Calculations on monoclinic NaSbS [P2₁/m] with DFT (PBEsol) yield a bulk elastic modulus of 20 GPa.